Simulation summary

[r²SCAN] Ga-Zn-O in the amorphous phase (Ga:Zn at. ratio 1:1), Ga atom (bonded to 4 O; 2.12 Å from the defect) at an O vacancy holding two H (charge +2; as one H on metal and a hydroxyl; the missing O was bonded to 2 Ga and 1 Zn; nearest metals Ga at 1.7 Å, Ga at 2.1 Å, Zn at 2.2 Å, Zn at 3.3 Å and Zn at 3.5 Å) (remark: such values missed their lab check; a learned potential made the glass): quadrupole coupling C_Q of ⁷¹Ga = 24.1 MHz, field-gradient asymmetry η = 0.48
[transition-state theory on r2SCAN+rVV10] methylated amorphous SiO2 with 2.8 × 10¹⁴ Si-CH3/cm² and 1.4 × 10¹⁴ OH/cm² (SiOCH model), RuO4 adsorbed on a full inhibitor layer of pivalic acid (bound by tBuCOOH + OH* → C5H9O2* + H2O; 0.7 per nm²), surface cell area 1.45 nm², p = 10 Pa (remark: not checked against measurements; one patch of a glass that a learned potential made; the slab may have a lower form; with estimated vibrations): log10 of the equilibrium fractional coverage by the intact molecule, ignoring reactions (250 °C) = -6.3
[transition-state theory on r2SCAN+rVV10] Co(0001) (clean surface), HfCl4 adsorbed on a full inhibitor layer of aniline (bound by aniline → C6H6N* + ½ H2; 2.0 per nm²), surface cell area 1.47 nm², p = 10 Pa (remark: not checked against measurements; the inhibitors move aside, over an unknown barrier; with estimated vibrations): log10 of the equilibrium fractional coverage by the intact molecule, ignoring reactions (250 °C) = 0.0
[r²SCAN] V_O–F complex near the a-Al2O3/a-InGaZnO4 interface, 2.0 angstroms inside the Al2O3 (amorphous) from interface 1 (remark: one site in one model; not checked against measurements): binding energy (positive if bound) relative to a free F atom (charge +1 before and after) = 7.06 eV